Calculated properties

Co3AsO8 (C2/m) by r2SCAN+U → effective hole mass 25° away from the [101] direction 3.0 mₑ, effective hole mass 10° away from the [10−1] direction 4.1 mₑ, b-axis hole effective mass 4.6 mₑ
SnCdFr2 (Cmcm) by r²SCAN → formation energy from the elements -0.25 eV atom⁻¹
Cr2MnRu (Pmmm) by r²SCAN → CIELAB lightness L* 78, a* 1, colour coordinate b* -1, CIE 1976 a,b chroma 1
LiTlUSe3 (Cmcm) by r2SCAN+rVV10 → nearest-neighbour bond length d(Li–Se) 2.51 Å, nearest-neighbour bond length d(U–Se) 2.84 Å, nearest-neighbour bond length d(Tl–Se) 3.25 Å
PuLiCs2Cl6 (Fm-3m) by r2SCAN+rVV10 → site-projected magnetic moment of Pu 4.66 Bohr magnetons
AuPd3Sr2As4 (P-4m2) by r²SCAN → unscreened plasma frequency 3.90 eV, rms Fermi velocity ⟨v_F²⟩^(1/2) 5.97 ×10⁵ m/s, λ × ρ0 20.5 ×10⁻¹⁶ Ω m², ωp,min 2.77 eV, largest principal plasma frequency 4.35 eV, ρλ along the most favorable axis 16.7 ×10⁻¹⁶ Ω m²
ReK2Cl4F2 (I4/mmm) by r2SCAN+rVV10 shifted to the HSE06 gap → n∞ 1.74, clamped-ion dielectric permittivity ε(∞) 3.04, 589 nm refractive index 1.78, long-wavelength Δn 0.147, double refraction for 589 nm light 0.172, V-number 25
TiMnTlS3 (Cmcm) by r²SCAN → unscreened plasma frequency 1.73 eV, rms Fermi velocity ⟨v_F²⟩^(1/2) 2.97 ×10⁵ m/s, λ × ρ0 51.6 ×10⁻¹⁶ Ω m², ωp,min 0.27 eV, largest principal plasma frequency 2.62 eV, ρλ along the most favorable axis 23.5 ×10⁻¹⁶ Ω m²
Ag3TiS4 (P-43m) by r2SCAN+rVV10 → Re(ε) at 633 nm 4.4, imaginary part of the dielectric function at 633 nm 0.95
FePoBr6 (P-1) by r2SCAN+U+rVV10 → effective electron mass at 12° to the [1−1−1] direction 0.45 mₑ, effective electron mass at 13° to the [1−11] direction 2.5 mₑ, effective electron mass at 4° to the [110] direction 8.8 mₑ
AgPdLa2Sb4 (P-4m2) by r2SCAN+rVV10 → DOS(EF) (with SOC) 0.50 per eV per atom
ordered TiFeIrIn0.5Ga0.5 (P-4m2) by r²SCAN → Fe-site μ_spin magnitude (incl. SOC) 2.62 Bohr magnetons